Simulation summary

cubic ZrNi4Ag (F-43m), (100) facet, terminated by 2 Ni, with Zr beneath; DFT-r2SCAN; work function 4.63 eV
monoclinic La2Al2Ge3 (C2/m), (10-1) facet, Ge-terminated, with Al beneath; DFT-r2SCAN; work function 3.37 eV
tetragonal MgHf2Zn3 (P4/mmm), (101) facet, MgZn-terminated, with HfZn beneath; DFT-r2SCAN; work function 3.96 eV
rhombohedral MgPdO3 (R3c), (10-11) facet, O-terminated, with Pd, O and Mg beneath; DFT-r2SCAN; work function 6.19 eV
hexagonal Y5Si3C (P6_3/mcm), (0001) facet, terminated by half a plane of Y2C, with Y3Si3 beneath; DFT-r2SCAN; work function 2.47 eV
hexagonal Y3Mg3Ir2Pt (P-62m), (11-20) facet, terminated by half a plane of Mg, with 2 Mg beneath; DFT-r2SCAN; work function 3.51 eV
hexagonal Zr5Sn3B (P6_3/mcm), (0001) facet, Zr2B-terminated, with Zr3Sn3 beneath; DFT-r2SCAN; work function 2.81 eV
orthorhombic TcAl6 (Cmcm), (110) facet, Al-terminated, with 2 Al beneath; DFT-r2SCAN; work function 3.88 eV
cubic SrIrP (P2_13), (110) facet, terminated by 2 Sr, with SrIrP beneath; DFT-r2SCAN; work function 2.35 eV
cubic NiP2 (Pa-3), (100) surface, ending in P over Ni; DFT-r2SCAN; work function 4.97 eV
orthorhombic Li2Sm2Ge3 (Cmcm), (010) facet, Sm-terminated, with 2 Ge beneath; DFT-r2SCAN; work function 2.43 eV
RhSi3P3 (P21), (100) surface, ending in half a plane of Si over Si2P; DFT-r2SCAN; work function 5.08 eV